Simulation summary

[TASK on r2SCAN geometries] α-Ga2O3:Sn (R-3c) with 1.56% of Ga replaced by Sn (6.5 × 10^20 cm^-3), neutral dopants in a periodic supercell, undoped r2SCAN lattice parameters, without SOC (remark: not checked against measurements): Fermi level relative to the conduction band minimum of the undoped host at the same electron concentration with a jellium background = 0.825 eV
[LAK on r2SCAN geometries] InGaZnO4 (R3m) with Sn on 4% of the Zn sites (4.9×10²⁰ cm⁻³), crystal with Ga and Zn in separate layers, periodic array of neutral dopants, at the undoped r2SCAN lattice, no spin-orbit coupling (remark: not checked against measurements): Fermi level relative to the conduction band minimum of the undoped host at the same electron concentration with a jellium background = 1.109 eV